DFT results

crystal	space group	system	method	remark	result
InSn	P4/mmm	uniaxial ε_[100] = +2%, ε⊥ = 0	LDA	-	density of states within about 0.2 eV of the Fermi level 0.522 states/eV per atom; mean Fermi velocity 10.89 10⁵ m/s; uniaxial stress, positive in tension 1.804 GPa
Ti3C2N	I4/mmm	-	LDA	-	density of states within about 0.2 eV of the Fermi level 0.260 states/eV per atom
VSnS3Se	P3m1	-	SCAN+rVV10	-	density of states within about 0.2 eV of the Fermi level 0.210 states/eV per atom; spin polarisation near the Fermi level 88.79 %; largest spin moment on one atom 1.383 μB
ZrWN	P31m	-	r2SCAN+rVV10	-	density of states within about 0.2 eV of the Fermi level 0.299 states/eV per atom
SnSeTe	P-3m1	-	HISS	-	density of states within about 0.2 eV of the Fermi level 0.335 states/eV per atom
AlB2-type vanadium diboride	-	sheared by +3% between the [0001] and [1-100] axes	LDA	-	density of states within about 0.2 eV of the Fermi level 0.390 states/eV per atom; mean Fermi velocity 5.031 10⁵ m/s; energy relative to the unstrained cell 5.325 meV/atom; shear stress 7.562 GPa
SrCu2GeP	I4mm	at the lattice parameters of SrPd2GeP	SCAN	-	density of states within about 0.2 eV of the Fermi level 0.262 states/eV per atom
TaPt	P4/nmm	-	r2SCAN+D3(BJ)	-	density of states within about 0.2 eV of the Fermi level 0.422 states/eV per atom; mean Fermi velocity 6.049 10⁵ m/s
LaCuTe	P-6m2	on the lattice of LaPdTe	rev-vdW-DF2	-	density of states within about 0.2 eV of the Fermi level 0.243 states/eV per atom; mean Fermi velocity 3.463 10⁵ m/s
NbIrTiAl	F-43m	-	optB88-vdW	not the ground state	density of states within about 0.2 eV of the Fermi level 0.981 states/eV per atom; mean Fermi velocity 2.417 10⁵ m/s; spin polarisation near the Fermi level -3.17 %; largest spin moment on one atom 1.233 μB
α-tin	-	+0.8% [001] uniaxial strain	WC	-	density of states within about 0.2 eV of the Fermi level 0.083 states/eV per atom
Hf2PdAg	P4/mmm	-	OFR2	doubtful	density of states within about 0.2 eV of the Fermi level 1.018 states/eV per atom; mean Fermi velocity 3.436 10⁵ m/s